According to r2SCAN+rVV10, single Mg atom on free-standing monolayer 1H-WSe₂ with a V_WSe6 vacancy complex (one W and its six Se neighbours missing) (remark: this method missed its lab check; the empty opening is metastable) has an E_bind at the most favourable binding site, free-atom reference, positive when bound of 4.09 eV, a ΔE at the most stable site vs. bulk Mg of -2.27 eV and a most favorable site energy, adatom on the perfect sheet as reference of -3.82 eV.
According to PBEsol on r2SCAN geometries, tungsten incorporated on the titanium sublattice (WTi) in TiTaN₂ [I4₁/amd, tetragonal] (ordered phase of the alloy) (remark: not checked against measurements) has a W impurity formation energy, referenced to bulk W and bulk Ti of 4.08 eV.
According to ωB97M-V//ωB97X-D3(BJ), the gas-phase dissociation RuFCl → RuF + Cl (remark: not checked against measurements) has a D_0 of 4.11 eV.
According to PBE0-D3(BJ)//ωB97X-D3(BJ), the gas-phase dissociation Ir(Me-amd)(C2H4)2 → Ir(C2H4)2 + Me-amd (Me-amd: N,N'-dimethylacetamidinato) (remark: not checked against measurements) has a D_0 of 3.43 eV.